## Y3CSe2 (#71)
DFT-r2SCAN results
unscreened plasma energy of free electrons: 3.82 eV
least unscreened plasma energy over polarisations: 3.10 eV
lowest plasmon: 1.41 eV
interband onset: 0.31 eV
width of clear window above plasmon: 0.14 eV
sunlight absorbed by an opaque piece: 63 %

## SrMn6As4 (#187)
DFT-HSE06 results
calculated least direct gap: 0.54 eV

## CaHfNi4Si4 (P4/mmm)
DFT-r2SCAN results
remark: metallic, and in good metals electrons carry most of the heat
bulk over shear modulus: 2.06
longitudinal sound speed: 6.00 km/s
transverse sound speed: 3.26 km/s
mean sound speed: 3.63 km/s
Debye temperature: 447 K
minimum lattice thermal conductivity: 1.2 W/(m K)

## ordered Mg0.5Cd0.5S (#160)
DFT-r2SCAN results
hole mass (in the ab plane): 0.70 m_e
hole mass (along c): 5.7 m_e